DFT results

crystal; space group; theory; remark; energy of mixing ΔE_mix (reference states: CrIr3 and CrRu3, both in space group Pm-3m) [meV per atom]
Cr2RuIr5; I4/mmm; PBEsol; doubtful: the cell and its end members may not have kept one structure; -18.27